At the r2SCAN+rVV10 with HSE06 band edges level, the hexagonal MoTe2 (0001)/MnPS3 (001) interface shows an Ev(MoTe2) - Ev(MnPS3) of 1.73 eV and an Ec(MoTe2) - Ec(MnPS3) of -0.0485 eV.
At the r2SCAN+rVV10 with HSE06 band edges level, the AlInAs2 (100) [zincblende (110)]/Lu2Ti2O7 (110) interface shows an Ev(AlInAs2) - Ev(Lu2Ti2O7) of 1.99 eV and an Ec(AlInAs2) - Ec(Lu2Ti2O7) of -0.880 eV.
According to r2SCAN+rVV10 with HSE06 band edges, the ZnGa2O4 (100)/MoO3 (100) interface has an Ev(ZnGa2O4) - Ev(MoO3) of 0.166 eV and an Ec(ZnGa2O4) - Ec(MoO3) of 1.38 eV.
At the r2SCAN+rVV10 with HSE06 band edges level, the Mg2Ge (111)/hexagonal MoTe2 (0001) interface shows an Ev(Mg2Ge) - Ev(MoTe2) of 0.790 eV and an Ec(Mg2Ge) - Ec(MoTe2) of 0.00280 eV.
At the r2SCAN+rVV10 with HSE06 band edges level, the Cu2ZnSiTe4 (110)/NdOBr (001) interface, fit 2 (remark: 4f levels left out) shows an Ev(Cu2ZnSiTe4) - Ev(NdOBr) of 3.16 eV and an Ec(Cu2ZnSiTe4) - Ec(NdOBr) of -1.45 eV.
At the r2SCAN+rVV10 with HSE06 band edges level, I-42d CdSnP2(100) on C2/m Ga2O3(100) shows an Ev(CdSnP2) - Ev(Ga2O3) of 3.09 eV and an Ec(CdSnP2) - Ec(Ga2O3) of 0.120 eV.
At the r2SCAN+rVV10 with HSE06 band edges level, the hexagonal CuI (10-10)/InP (111)B interface shows an Ev(CuI) - Ev(InP) of -0.0402 eV and an Ec(CuI) - Ec(InP) of 1.17 eV.
According to r2SCAN+rVV10 with HSE06 band edges, the Ag2O (100)/CaO (100) interface has an Ev(Ag2O) - Ev(CaO) of 0.601 eV and an Ec(Ag2O) - Ec(CaO) of -3.68 eV.
According to r2SCAN+rVV10 with HSE06 band edges, the Se (10-10)/KMgF3 (110) interface has an Ev(Se) - Ev(KMgF3) of 5.19 eV and an Ec(Se) - Ec(KMgF3) of -3.04 eV.
According to r2SCAN+rVV10 with HSE06 band edges, the KCl (100)/ZnSe2 (100) interface has an Ev(KCl) - Ev(ZnSe2) of -2.35 eV and an Ec(KCl) - Ec(ZnSe2) of 2.59 eV.
According to r2SCAN+rVV10 with HSE06 band edges, the HfS2 (0001)/cubic ZnS (110) interface, fit 3 has an Ev(HfS2) - Ev(ZnS) of -0.178 eV and an Ec(HfS2) - Ec(ZnS) of -1.74 eV.
At the r2SCAN+rVV10 with HSE06 band edges level, the Na2S (111)/GaAs (111)A interface, fit 2 shows an Ev(Na2S) - Ev(GaAs) of -2.37 eV and an Ec(Na2S) - Ec(GaAs) of -0.0891 eV.
According to r2SCAN+rVV10 with HSE06 band edges, the Bi2Se3 (0001)/Rb2SnCl6 (111) interface has an Ev(Bi2Se3) - Ev(Rb2SnCl6) of 2.13 eV and an Ec(Bi2Se3) - Ec(Rb2SnCl6) of -1.43 eV.
According to r2SCAN+rVV10 with HSE06 band edges, the MgO (100)/CaHI (001) interface has an Ev(MgO) - Ev(CaHI) of 0.0797 eV and an Ec(MgO) - Ec(CaHI) of 2.86 eV.
According to r2SCAN+rVV10 with HSE06 band edges, the KCl (110)/La2Zr2O7 (110) interface has an Ev(KCl) - Ev(La2Zr2O7) of -0.717 eV and an Ec(KCl) - Ec(La2Zr2O7) of 0.330 eV.
According to r2SCAN+rVV10 with HSE06 band edges, P63mc MgTe(10-10) on R-3 CaPdF6(11-20), fit 3 has an Ev(MgTe) - Ev(CaPdF6) of 3.00 eV and an Ec(MgTe) - Ec(CaPdF6) of 1.68 eV.